Simulation summary

formula & symmetry & system & theory & remark & result \\
\hline
Ni$_{3}$Sn & Pmmn & r2SCAN-relaxed structure, a < c < b & LAK & - & ballistic-limit conductance per cross-sectional area, current crossing the (001) plane 0.747 ×10¹⁵ S/m²; ballistic-limit conductance per cross-sectional area, current crossing the (100) plane 0.762 ×10¹⁵ S/m²; ballistic-limit conductance per cross-sectional area, current crossing the (010) plane 0.668 ×10¹⁵ S/m²; ballistic-limit conductance per cross-sectional area, current crossing the (110) plane 0.754 ×10¹⁵ S/m²; ballistic-limit conductance per cross-sectional area, current crossing the (101) plane 0.800 ×10¹⁵ S/m²; ballistic-limit conductance per cross-sectional area, current crossing the (011) plane 0.696 ×10¹⁵ S/m² \\
YAlSi & Cmcm & r2SCAN structure, axes a < c < b & r2SCAN+SOC & - & ballistic-limit conductance per cross-sectional area, current crossing the (111) plane 0.435 ×10¹⁵ S/m² \\
Nb$_{5}$B$_{6}$ & Cmmm & r2SCAN-relaxed structure, a < c < b & LAK & - & ballistic-limit conductance per cross-sectional area, current crossing the (001) plane 0.567 ×10¹⁵ S/m²; ballistic-limit conductance per cross-sectional area, current crossing the (100) plane 0.622 ×10¹⁵ S/m²; ballistic-limit conductance per cross-sectional area, current crossing the (010) plane 0.575 ×10¹⁵ S/m²; ballistic-limit conductance per cross-sectional area, current crossing the (110) plane 0.623 ×10¹⁵ S/m²; ballistic-limit conductance per cross-sectional area, current crossing the (101) plane 0.583 ×10¹⁵ S/m²; ballistic-limit conductance per cross-sectional area, current crossing the (011) plane 0.566 ×10¹⁵ S/m² \\
Sc6Pb5 & Ibam & r2SCAN structure, axes c < a < b & DFT (PBEsol) & - & ballistic-limit conductance per cross-sectional area, current crossing the (111) plane 0.183 ×10¹⁵ S/m² \\
Sr$_{3}$Al$_{2}$Sn$_{2}$ & Immm & r²SCAN geometry, a < b < c setting & HSE06 hybrid DFT & - & ballistic-limit conductance per cross-sectional area, current crossing the (001) plane 0.0553 ×10¹⁵ S/m²; ballistic-limit conductance per cross-sectional area, current crossing the (100) plane 0.208 ×10¹⁵ S/m²; ballistic-limit conductance per cross-sectional area, current crossing the (010) plane 0.184 ×10¹⁵ S/m²; ballistic-limit conductance per cross-sectional area, current crossing the (110) plane 0.204 ×10¹⁵ S/m²; ballistic-limit conductance per cross-sectional area, current crossing the (101) plane 0.203 ×10¹⁵ S/m²; ballistic-limit conductance per cross-sectional area, current crossing the (011) plane 0.180 ×10¹⁵ S/m² \\
Heusler Ni$_{2}$ZrAl & - & - & r2SCAN+SOC & not checked against measurements; the lattice has imaginary phonons at 295 K in one or more functionals & ballistic-limit conductance per cross-sectional area, current crossing the (001) plane 0.689 ×10¹⁵ S/m²; ballistic-limit conductance per cross-sectional area, current crossing the (110) plane 0.771 ×10¹⁵ S/m²; ballistic-limit conductance per cross-sectional area, current crossing the (111) plane 0.834 ×10¹⁵ S/m²; orientation-averaged ballistic conductance per unit area 0.776 ×10¹⁵ S/m² \\
HfCuSi & Pnma & r2SCAN cell and atomic positions, with c > a > b & HSE06 hybrid DFT & - & ballistic-limit conductance per cross-sectional area, current crossing the (111) plane 0.386 ×10¹⁵ S/m² \\
BaRh$_{2}$Ge$_{2}$ & I4/mmm & DFT-r2SCAN optimised crystal structure & DFT (PBEsol) & - & ballistic-limit conductance per cross-sectional area, current crossing the (001) plane 0.278 ×10¹⁵ S/m²; ballistic-limit conductance per cross-sectional area, current crossing the (100) plane 0.210 ×10¹⁵ S/m²; ballistic-limit conductance per cross-sectional area, current crossing the (110) plane 0.215 ×10¹⁵ S/m²; ballistic-limit conductance per cross-sectional area, current crossing the (101) plane 0.235 ×10¹⁵ S/m²; ballistic-limit conductance per cross-sectional area, current crossing the (111) plane 0.225 ×10¹⁵ S/m² \\
HfPdSi & Pnma & r2SCAN cell and atomic positions, with c > a > b & DFT (PBEsol) & its Fermi surface is small, so slight doping could change this greatly & ballistic-limit conductance per cross-sectional area, current crossing the (001) plane 0.0402 ×10¹⁵ S/m²; ballistic-limit conductance per cross-sectional area, current crossing the (100) plane 0.0458 ×10¹⁵ S/m²; ballistic-limit conductance per cross-sectional area, current crossing the (010) plane 0.0562 ×10¹⁵ S/m²; ballistic-limit conductance per cross-sectional area, current crossing the (110) plane 0.0556 ×10¹⁵ S/m²; ballistic-limit conductance per cross-sectional area, current crossing the (101) plane 0.0430 ×10¹⁵ S/m²; ballistic-limit conductance per cross-sectional area, current crossing the (011) plane 0.0542 ×10¹⁵ S/m² \\
Li$_{2}$AgAl & F-43m & DFT-r2SCAN optimised crystal structure & HSE06 hybrid DFT & - & ballistic-limit conductance per cross-sectional area, current crossing the (001) plane 0.852 ×10¹⁵ S/m²; ballistic-limit conductance per cross-sectional area, current crossing the (110) plane 0.830 ×10¹⁵ S/m²; ballistic-limit conductance per cross-sectional area, current crossing the (111) plane 0.859 ×10¹⁵ S/m² \\
η-Nb$_{3}$Ni$_{2}$Si & - & DFT-r2SCAN optimised crystal structure & r2SCAN+SOC & - & ballistic-limit conductance per cross-sectional area, current crossing the (001) plane 0.253 ×10¹⁵ S/m²; ballistic-limit conductance per cross-sectional area, current crossing the (110) plane 0.257 ×10¹⁵ S/m²; ballistic-limit conductance per cross-sectional area, current crossing the (111) plane 0.260 ×10¹⁵ S/m² \\
Y3Ge4 & Cmcm & r2SCAN structure, axes a < b < c & HSE06 hybrid DFT & - & ballistic-limit conductance per cross-sectional area, current crossing the (001) plane 0.274 ×10¹⁵ S/m²; ballistic-limit conductance per cross-sectional area, current crossing the (100) plane 0.290 ×10¹⁵ S/m²; ballistic-limit conductance per cross-sectional area, current crossing the (010) plane 0.224 ×10¹⁵ S/m²; ballistic-limit conductance per cross-sectional area, current crossing the (110) plane 0.284 ×10¹⁵ S/m²; ballistic-limit conductance per cross-sectional area, current crossing the (101) plane 0.288 ×10¹⁵ S/m²; ballistic-limit conductance per cross-sectional area, current crossing the (011) plane 0.231 ×10¹⁵ S/m² \\
SrCu$_{2}$Si$_{2}$ & I4/mmm & - & TASK & not checked against measurements & ballistic-limit conductance per cross-sectional area, current crossing the (001) plane 0.654 ×10¹⁵ S/m²; ballistic-limit conductance per cross-sectional area, current crossing the (100) plane 0.572 ×10¹⁵ S/m²; ballistic-limit conductance per cross-sectional area, current crossing the (110) plane 0.553 ×10¹⁵ S/m²; ballistic-limit conductance per cross-sectional area, current crossing the (101) plane 0.588 ×10¹⁵ S/m²; ballistic-limit conductance per cross-sectional area, current crossing the (111) plane 0.564 ×10¹⁵ S/m²; orientation-averaged ballistic conductance per unit area 0.599 ×10¹⁵ S/m² \\
YB$_{6}$ & Pm-3m & DFT-r2SCAN optimised crystal structure & LAK & - & ballistic-limit conductance per cross-sectional area, current crossing the (001) plane 0.505 ×10¹⁵ S/m²; ballistic-limit conductance per cross-sectional area, current crossing the (110) plane 0.467 ×10¹⁵ S/m²; ballistic-limit conductance per cross-sectional area, current crossing the (111) plane 0.476 ×10¹⁵ S/m² \\
ScRu$_{3}$C & Pm-3m & - & RPBE & not checked against measurements & ballistic-limit conductance per cross-sectional area, current crossing the (001) plane 0.636 ×10¹⁵ S/m²; ballistic-limit conductance per cross-sectional area, current crossing the (110) plane 0.576 ×10¹⁵ S/m²; ballistic-limit conductance per cross-sectional area, current crossing the (111) plane 0.583 ×10¹⁵ S/m²; orientation-averaged ballistic conductance per unit area 0.596 ×10¹⁵ S/m² \\
Lu$_{3}$Cu$_{4}$Ge$_{4}$ & Immm & r²SCAN geometry, a < b < c setting & DFT (PBEsol) & - & ballistic-limit conductance per cross-sectional area, current crossing the (111) plane 0.306 ×10¹⁵ S/m² \\